| Formula | Case | Method | Remark | Result |
|---|---|---|---|---|
| H_i near the SiO2/Si0.5Ge0.5(001) interface, Si0.5Ge0.5 strained to Si | depth 8.6 Å in Si0.5Ge0.5 from interface 1, 1 Ge + 1 Si neighbours for q = +1, 1 Si for q = -1 | TASK | one site in one model; includes a wider rearrangement of the stack; the same calculation in HSE06 missed its lab check | +1/-1 trap level above the Si0.5Ge0.5 valence band edge 0.14 eV |
| a Si vacancy near the interface of pseudomorphic Si0.5Ge0.5 on Si(001) | 2.0 Å into the Si from interface 1, at a site bonded to 4 Si | TASK | one site in one model; a nearby site is lower; a lower state of another sort isn't counted; the same calculation in HSE06 missed its lab check | 0/-1 trap level above the Si0.5Ge0.5 valence band edge 0.17 eV; -1/-2 trap level above the Si0.5Ge0.5 valence band edge 0.14 eV |